DFT results

Calculations on orthorhombic Ni$_{3}$B$_{2}$ (Imma) with PBEsol yield an average volume per atom of 9.1 Å3/atom.
With HSE12, we obtain for GdAgSe2 (I41md) a largest on-site spin moment of 6.873 μ_B.
Calculations on BaZnGe2O6 (R-3) with r2SCAN yield a calculated band gap of 3.35 eV.
With rSCAN, we obtain for monoclinic Ge$_{2}$H$_{12}$B$_{2}$N$_{2}$ (P2$_{1}$/c) (remark: doubtful) a harmonic average of the effective mass of holes over crystal directions of 2.418 m0.